Calculations on S2 Tl1 Y1 (P6_3/mmc, #194) with HSE yield a volume of 26 A^3/atom.

Calculations on KLi2Be3P3 (P21/m) with r²SCAN+rVV10 yield a volume of 17 A^3/atom.

Calculations on Ag2 Fe1 O3 (C2/m, #12) with PBE+U yield a volume of 14 A^3/atom.

Calculations on Li5Tm3Mg2N6 (P-3m1) with r²SCAN yield a volume of 11 A^3/atom.